{"compound": "LaAsS₃", "space_group": "#11", "method": "r2SCAN", "formation energy from the elements [eV atom⁻¹]": -1.36}